[r2SCAN+rVV10] TiCl4 adsorbed on GaAs(100)-(2×2), ending in As-S pairs, molecularly adsorbed at 0.78 per nm²: adsorbate charge state from Bader charge analysis (net charge, electron gain negative) = -0.18 e, shift in the local vacuum level above the surface upon adsorption = 0.54 eV
[DFT-HSE06] F-doped amorphous Ga-Zn-O (one F_O, Ga:Zn = 1:1), O site with Ga–O = 1.79 Å and Zn–O = 1.90, 1.95 Å before defect formation, EF = E_CBM, chemical potentials from ½F2 and ½O2 (remark: a learned potential made the glass; not checked against measurements; one site in one model; includes a lasting rearrangement of the glass): formation energy at charge -1 = 0.40 eV
[ωB97M-V//ωB97X-D3(BJ)] gaseous PtOBr2, name: dibromooxoplatinum (remark: a ground state's spin is unsure; spin-contaminated; lacks the spin-orbit correction): Br 4p character of the vertically ionized orbital = 64 %, Pt 5d character of the vertically ionized orbital = 27 %, O 2p character of the vertically ionized orbital = 8 %, root-mean-square radius of the orbital emptied on vertical ionisation = 2.2 Å
[DFT-r2SCAN] Si (silicon), C-Sn pair (C_i–Sn_Si), charge +1, Cs symmetry, local vibrational mode: the 2nd highest of 2: fraction of the mode's kinetic energy localized on the defect's C atom = 0.72, kinetic energy distribution (KED) fraction for one silicon atom 1.78 Å from the defect's carbon = 0.18, kinetic energy distribution (KED) fraction for one silicon atom 1.83 Å from the defect's carbon = 0.08, angular deviation from ⟨111⟩ of the motion of the carbon atom in the defect = 26 degrees
[rev-vdW-DF2 with HSE06 band edges] α-quartz GeO2 (space group P3121), Ru on Ge's site, with the pure elements as reservoirs (remark: not checked against measurements): formation energy with the Fermi level at midgap = 4.00 eV, preferred defect charge q with the electron chemical potential at mid-gap = 1 e
[r2SCAN ΔSCF] a-InGaZnO (In:Ga:Zn = 10:1:1), random atom, no defects (remark: not checked against measurements; a learned potential made the glass): O 1s BE shift vs. the defect-free film's O mean (average of 32 sites) = -0.02 eV, O 1s binding energy minus its mean over O atoms in the defect-free film, lowest of 32 sites = -0.65 eV, maximum ΔEB(O 1s) over 32 sites, referenced to the mean for O in the defect-free film = 0.63 eV, 1σ spread of the O 1s core-level binding-energy shift over 32 sites = 0.32 eV, relative O 1s binding energy (O mean in the defect-free film set to zero), mean across the 3 sites with 2 In + 1 Ga coordination = 0.25 eV, O 1s BE shift vs. the defect-free film's O mean (average of the 9 sites with 3 In as bonded neighbors) = -0.28 eV
[harmonic transition-state theory on RPBE//rev-vdW-DF2] C2H5* → CH3* + CH2* on Si-terminated PtSi(011) (lattice parameters b < a < c): log10 of the forward rate constant in s⁻¹ at 200 °C = -14.4, log10 of the forward rate constant in s⁻¹ at 300 °C = -9.7, log10 of the forward rate constant in s⁻¹ at 400 °C = -6.3, common logarithm of the rate constant of the back reaction in s⁻¹ per site, at 300 °C and unit coverages = -6.9
[HSE06-D3//r2SCAN+rVV10] SiMe3(NHSiMe3) adsorbed on amorphous Si3N4 with 4.3 NH2 and 4.3 NH per nm², molecularly adsorbed at 0.86 per nm² (remark: not checked against measurements; one small patch, and a learned potential made the glass; the surface is metastable, as it has a lower form): binding energy to the surface (negative if bound) = -1.00 eV
[DFT-r2SCAN] Ca2MgPd2 (space group Immm), crystal structure from r²SCAN, cell edges a, b, c in order of increasing length: ρ₀λ product along a (constant mean free path approximation) = 12.8 ×10⁻¹⁶ Ω m², b-axis ρ₀λ figure of merit in the constant-mean-free-path approximation = 13.8 ×10⁻¹⁶ Ω m², ρλ along the c axis at constant λ = 17.3 ×10⁻¹⁶ Ω m², resistivity × mean free path (constant MFP, based on direction-averaged conductivity) = 14.4 ×10⁻¹⁶ Ω m²
[r2SCAN+rVV10//rev-vdW-DF2] surface reaction Al(CH3CH(CH3)O)Cl2(ads) → Al(CH3CH(CH3)O)Cl(ads) + Cl(ads) on Al-terminated γ-TiAl(110) (remark: the same calculation in rev-vdW-DF2 missed its lab check; the slab's lower magnetic state isn't used): forward activation barrier from the adsorbed reactant = 0.34 eV, apparent activation energy relative to the gas-phase reactant = -2.45 eV
[transition-state theory on r2SCAN+rVV10] amorphous Al2O3 surface with an OH density of 7.2 nm⁻², reaction [C3H7O]* + MoCl5 → Cl* + [C3H7O]MoCl4 at a full inhibitor layer of isopropanol (bound by iPrOH + OH* → C3H7O* + H2O; 3.6 per nm²), less one molecule per cell,, supercell area 1.11 nm², p_gas = 10 Pa (remark: not checked against measurements; an unconfirmed saddle; one patch of a glass that a learned potential made; the slab has a lower form; with estimated vibrations): Arrhenius activation energy Ea with the adsorbed state as initial state, T = 400 °C = 0.20 eV, log10 of the prefactor of the reaction from the adsorbed state in s⁻¹ at 400 °C = 13.2, log10 of the rate constant from the adsorbed state in s⁻¹ at 400 °C = 11.7, log10(k_rev/s⁻¹) at 400 °C = 7.5, log10 of the reaction probability per impingement at T = 400 °C = -0.9
[ωB97M-V//ωB97X-D3(BJ)] gas-phase dissociation HfCp2(OMe)⁻ → HfCp(OMe)⁻ + Cp (remark: not checked against measurements; more diffuse functions might bind the anion more; the ion is at best metastable): reaction energy for dissociation at 0 K = 4.07 eV
[r2SCAN on an unrelaxed geometry taken from a crystal] gaseous Ti(C5H4tBu)2Cl2, from the crystal with space group P21, 2 formula units per primitive cell: energy of the S = 1 state relative to the S = 0 state = 215 kJ/mol
[r2SCAN on HSE06 geometries] InGaZnO4 (space group P2/m), F on O's site next to interstitial F, Ga and Zn ordered in rows, charge +1, spin 1/2, on the O site with 2 Ga and 2 Zn at a mean 1.99 Å, about C1 symmetry, nucleus: In with 6 O at 2.16 to 2.23 Å, 5.15 Å from the atom with the most spin (remark: the isotropic part lacks core polarization): indium-115 isotropic HFC constant = -9.78 MHz, ¹¹⁵In anisotropic HF coupling A_aniso (A∥ = A_iso + 2A_aniso) = -0.18 MHz
[RPBE//rev-vdW-DF2] CH2OH adsorbed on Al-terminated θ-CuAl2(001) (remark: the same calculation in rev-vdW-DF2 missed its lab check): formation energy taking CH4(g), H2O(g) and H2(g) as reference states = 1.36 eV
[PBE0-D3(BJ) on r2SCAN+rVV10 geometries] Ga2O3 in the amorphous state, reaction Ga-O + H2O → Ga-OH + H-O of one molecule with one Ga-O bond, one bond chosen for a low-lying TS, d(Ga–O) = 1.89 Å, ∠Ga–O–Ga = 103° and 118° from this bond, 5 O on the attacked Ga, 3 Ga on the leaving O (remark: barely checked against measurements; a learned potential made the glass; probably about 0.2 eV too low, to judge by coupled cluster on molecules; the search is unsure in glasses with a metal): saddle-point energy (isolated molecule + pristine glass taken as zero) = -0.57 eV
[DFT (LDA)] wurtzite Ga0.75Sc0.25N with Lu on 12.5% of the cation sites, stress-free, one quasi-random Ga30Sc12Lu6N48 cell, uniform polarization reversal through the layered hexagonal structure (remark: the same calculation in r2SCAN+rVV10 missed its lab check; real films switch at far lower fields): intrinsic Ec from the steepest slope of the path (forward) = 16.0 MV/cm, intrinsic coercive field for backward switching, from the steepest slope of the energy path = 15.8 MV/cm
[DFT-PBEsol] oxygen-deficient Al-doped rutile TiO2 (2 Ti-site Al and 1 O vacancy in 16 f.u.), lowest-energy arrangement considered, (101) film with in-plane lattice parameters fixed to those of IrO2, SG P1, axes as in ideal rutile (remark: the same calculation in r2SCAN+rVV10 missed its lab check; the rutile cell can't hold a distortion that may lower it; functionals give different space groups; for one orientation of the dopants; the cell is polar, so this may be a frozen ferroelectric's response; r2SCAN+rVV10 missed a lab check of how strain shifts anatase's soft mode; undoped rutile TiO2 comes out much too soft): soft-mode frequency along the a axis = 76 cm-1, frequency of the soft mode polarized along b = 76 cm-1, soft-mode wavenumber along c = 50 cm-1, soft-mode dielectric strength normalised to the sum over all polar phonons (E ∥ a) = 0.51, Δε_soft/ε_ion along b = 0.40, proportion of the ionic dielectric response along c arising from the soft phonon = 0.80
[DFT-r2SCAN] N-terminated rock-salt TaN(111) / Al-terminated θ-CuAl2(110) junction, stacking from bottom to top, 7:3 coincidence cell, strain ≤ 1.6%, close-packed rows rotated by 17° from one crystal to the next (remark: an idealized interface): interlayer spacing (between the lower TaN and the upper CuAl2) = 1.69 Å, shortest N–Al distance across the lower TaN/upper CuAl2 interface = 1.88 Å, shortest N–Cu distance across the lower TaN/upper CuAl2 interface = 2.09 Å, shortest Ta–Al distance across the lower TaN/upper CuAl2 interface = 2.91 Å, shortest Ta–Cu distance across the lower TaN/upper CuAl2 interface = 3.35 Å
[ωB97M-V without VV10//ωB97X-D3(BJ)] gaseous WCp2H2, name: bis(cyclopentadienyl)dihydridotungsten: magnitude of the dipole moment = 1.54 D
[DFT-r2SCAN] a-InGaZnO (In:Ga:Zn = 1:1:4), Zn atom (bonded to 4 O; to 3 O without the defect; 3.13 Å from the defect) at an O vacancy holding two H (charge +2; as one H on metal and a hydroxyl; the missing O was bonded to 1 In and 3 Zn; nearest metals Zn at 1.9 Å, Zn at 2.0 Å, Zn at 2.4 Å, In at 2.6 Å and Ga at 3.1 Å) (remark: such values missed their lab check; a learned potential made the glass): ⁶⁷Zn quadrupolar coupling constant C_Q = 30.8 MHz, EFG tensor asymmetry = 0.72
[r2SCAN+rVV10 on rev-vdW-DF2 geometries] bare Co(0001), ordered monolayer of the phosphonic acid C11H23O3P (R-PO(OH)2 → RPO3H* + ½ H2, R = undec-10-enyl), 3.17 molecules per nm², 1 per cell (remark: this kind of calculation missed its lab check; such changes were mostly too negative): coating-induced work function change = -0.99 eV
[TASK] Ga vacancy near the interface of Al2O3 on GaN(0001), GaN side of interface 2, the N-face (000-1) of GaN facing Al2O3, 1.6 Å in, 4 N neighbours (remark: one site in one model; not converged with the cell's size; the same calculation in HSE06 missed its lab check): Hubbard U of the defect level, U_eff, with q = -2 as the middle charge state = 0.65 eV
[DFT-r2SCAN] BN (space group F-43m), O on N's site next to a vacancy of B, in its lowest form at each charge (remark: not checked against measurements): algebraically smallest eigenvalue of Pij, the elastic dipole tensor, in the -1 charge state with EF at the valence-band edge (positive if the crystal expands) = -2.6 eV, elastic dipole tensor, middle principal component, q = -1, EF at VBM, positive if the defect expands the lattice = 4.7 eV, elastic dipole tensor, max. principal value (q = -1, EF at VBM, > 0 for expansion) = 5.5 eV
[r2SCAN+rVV10] hydroxylated tetragonal SrTiO3(001), SrO-ended, with 3.3 OH that bridge two Sr and 3.3 lattice OH per nm², band of the O-H stretch of OH bonded to two Sr (4 modes per cell), A_cell = 1.2 nm² (remark: not checked against measurements; the real surface's full reconstruction is left out): infrared intensity I⊥ (per cell, field perpendicular to the surface plane) = 21 km/mol
[HISS] alpha-quartz silica (space group P3_221), Zn on the Si site, spin state with total moment 1 μB for defect charge +1 and 0 μB for defect charge 0, metastable form of the defect at charge +1 (remark: it has rearranged away from the named sites; the same atoms are lower as another defect; this method missed its lab check): E(0/+1) - E_VBM = 1.43 eV, E_CBM - E(0/+1) = 7.55 eV
[vdW-DF2] acetylacetone (enol) adsorbed on θ-TaN(0001), with a full layer of NH in the places of the next N, molecularly adsorbed at 1.12 per nm² (remark: not checked against measurements; an idealized termination): binding energy to the surface (negative if bound) = -0.55 eV
[RPBE ΔSCF on r2SCAN+rVV10 geometries] pristine TiN (100) facet, C atom (in C3H9Si; bonded to 3 H and Si; one of 2 alike) of reacted SiMe3Cl (split into C3H9Si (on N and Ti) and Cl (on Ti)), coverage 0.86 × 10¹⁴ cm⁻² (remark: not checked against measurements; other products may be lower): C 1s core-level shift (CLS) referenced to C with 3 H and one Si as neighbors in the free chlorotrimethylsilane molecule, with the adsorbate-free substrate's work function added = -2.35 eV
[optB88-vdW//r2SCAN+rVV10] amorphous HfO2 surface with an OH density of 6.7 nm⁻², reaction ethanedithiol → C2H5S2* + H* (by S-H scission; ethanedithiol = 1,2-ethanedithiol), slab cell with a surface area of 1.19 nm² (remark: not checked against measurements; one patch of a glass that a learned potential made): reaction energy from the separated reactants to the adsorbed products = -0.91 eV
[rev-vdW-DF2] Br atom transfer from adsorbed WBr3 to the Si-terminated (112) surface of tetragonal WSi2, leaving WBr2* (remark: this method missed its lab check): forward activation barrier from the adsorbed reactant = 0.18 eV
[r2SCAN+rVV10] CF2 adsorbed on bare Mo(110), coverage 0.89 per nm², intact (remark: at best metastable, as a reacted form is lower in r2SCAN+rVV10): slab deformation energy = 0.13 eV, ΔE_def of the adsorbate = 0.38 eV, interaction energy of the strained adsorbate and surface in the distortion/interaction analysis = -3.21 eV, change in nonlocal dispersion energy on adsorption = -0.23 eV, zero-point vibrational energy difference upon adsorption = 0.03 eV, highest harmonic wavenumber of the adsorbate = 891 cm-1
[HSE06 ΔSCF on r2SCAN+rVV10 geometries] pristine MgO (100) facet, Si atom (bonded to 3 Cl and Si, and to O of the surface) of intact adsorbed Si2Cl6, coverage 0.71 × 10¹⁴ cm⁻² (remark: not checked against measurements; a bond of the surface opens): Si 2p3/2 binding energy shift relative to Si bonded to 3 Cl and Si in gas-phase Si2Cl6 = -2.06 eV